Li2Si4O9 [R-3] by r²SCAN+rVV10 => theoretical density 2.18 g/cm3, cohesive energy per atom 6.11 eV atom⁻¹
ZnBeTe2 [Pmc21] by r²SCAN+rVV10 => theoretical density 5.44 g/cm3, cohesive energy per atom 3.12 eV atom⁻¹